Within r2SCAN, In(SO4)(OH) (C2/c, no. 15) is found to have an electron occupation of the 5s subshell per indium atom of 0.5, a barycentre of the filled part of the In 5s band referenced to the valence band edge E_v of -6.34 eV, an electron occupation of the 5p subshell per indium atom of 0.8, a barycentre of the filled part of the In 5p band referenced to the valence band edge E_v of -5.01 eV, an electron occupation of the 1s subshell per hydrogen atom of 0.3 and a barycentre of the filled part of the H 1s band referenced to the valence band edge E_v of -5.23 eV.

C9H11NOS (P-1, no. 2) was studied in r²SCAN+rVV10, where its conduction-band density-of-states effective mass equals 20 m_0, its N_C (300 K) equals 2.2e+21 cm⁻³, its energy distance from the lowest conduction band to the next equals 0.06 eV, its m_h equals 7.7 m_0, its density-of-states mass m_d* for holes equals 5.3 m_0 and its valence-band effective DOS at 300 K equals 3e+20 cm⁻³.

Within r2SCAN, RbTl(CO3)2 (C2/c, no. 15) is found to have a main component V_zz of the EFG tensor at Rb of 5.12 ×10²¹ V/m², a Rb-site field-gradient asymmetry parameter of 0.05, a Rb quadrupolar coupling magnitude of 16.5 MHz, a highest pure quadrupole resonance frequency of rubidium of 8.27 MHz, a main component V_zz of the EFG tensor at Tl of -8.27 ×10²¹ V/m² and a Tl-site field-gradient asymmetry parameter of 0.69.

Sr3In2Cl8 (C2/m, no. 12) was studied in r²SCAN+rVV10 shifted to the HSE06 gap, where its direct absorption onset at α = 1 μm⁻¹ equals 4.66 eV, its calculated onset–gap separation (E_onset − E_gap) equals 0.27 eV, its direct absorption onset at α = 10 μm⁻¹ equals 4.93 eV, its α at 589 nm (direct transitions only) equals 0.00 per μm and its maximum theoretical PV efficiency for a 0.5-micrometer-thick absorber (direct absorption only) equals 0.0 %.

Within r2SCAN, Nb3Sb2S6 (P63/mcm, no. 193) (remark: metallic, and in good metals electrons carry most of the heat) is found to have a Pugh's ratio B/G of 2.51, a P-wave velocity V_P of 4.77 km s⁻¹, a transverse wave speed c_T of 2.43 km s⁻¹, an average sound velocity of 2.72 km s⁻¹, a characteristic Debye temperature Θ of 289 K and a minimum lattice thermal conductivity κ_min of 0.68 W/m-K.

Within r2SCAN, ScHfIrPt (F-43m, no. 216) is found to have an average Bader volume of Sc of 9.7 Å^3, an average Bader volume of Hf of 12.8 Å^3, an average Bader volume of Ir of 24.3 Å^3 and an average Bader volume of Pt of 23.4 Å^3.

Within r2SCAN, Mg3Zr2TiN6 (C2/m, no. 12) is found to have a conduction-band density-of-states effective mass of 0.73 m_0, a N_C (300 K) of 1.6e+19 cm⁻³, an energy distance from the lowest conduction band to the next of 0.87 eV, a m_h of 0.70 m_0, a density-of-states mass m_d* for holes of 1.1 m_0 and a valence-band effective DOS at 300 K of 2.9e+19 cm⁻³.

HfAl2 (I41/amd, no. 141) was studied in r2SCAN, where its L* (CIELAB colour) equals 79, its redness (a*) equals 2, its CIE b* equals 0.00 and its C* equals 2.

Within r²SCAN+rVV10, ClO2 (Pbca, no. 61) is found to have an electron effective mass along b of 3.2 m_0, a m_e*[100] of 9.9 m_0 and an electron effective mass along c of 37 m_0.

HfZrP2S2 (Imm2, no. 44) was studied in r2SCAN, where its plasma frequency equals 1.78 eV, its RMS Fermi velocity equals 3.76 ×10⁵ m/s, its ρ·λ equals 63.6 ×10⁻¹⁶ Ω m², its lowest Drude plasma frequency equals 0.81 eV, its maximum Drude plasma frequency equals 2.83 eV and its resistivity scaling figure of merit ρλ for the best axis equals 27.2 ×10⁻¹⁶ Ω m².

Within r2SCAN, TaMnFe4 (F-43m) (remark: metallic, and in good metals electrons carry most of the heat) is found to have a Pugh's ratio B/G of 1.61, a P-wave velocity V_P of 5.66 km s⁻¹, a transverse wave speed c_T of 3.30 km s⁻¹, an average sound velocity of 3.66 km s⁻¹, a characteristic Debye temperature Θ of 463 K and a minimum lattice thermal conductivity κ_min of 1.2 W/m-K.

CaInSnBi (Pmmm, no. 47) was studied in r²SCAN+rVV10, where its NN Ca–Bi separation equals 3.32 Å and its NN In–Sn separation equals 3.32 Å.

Sr2NiReO6 (I4/m) was studied in r²SCAN+U, where its imaginary part of the interband dielectric function at 3 eV equals 0.79 and its imaginary part of the interband dielectric function at 5 eV equals 3.2.

Within r2SCAN, MgPd6Te2 (P-62m, no. 189) is found to have a DOS at E_F of 0.40 per eV per atom.

NiCo2Te4 (Fd-3m, no. 227) was studied in HSE06, where its calculated band-gap energy equals 0.0 eV.

Within r2SCAN, Ca2CuZn3Ga4 (P-4m2, no. 115) is found to have a plasma frequency of 6.26 eV, an RMS Fermi velocity of 8.75 ×10⁵ m/s, a ρ·λ of 11.3 ×10⁻¹⁶ Ω m², a lowest Drude plasma frequency of 5.65 eV, a maximum Drude plasma frequency of 6.54 eV and a resistivity scaling figure of merit ρλ for the best axis of 10.1 ×10⁻¹⁶ Ω m².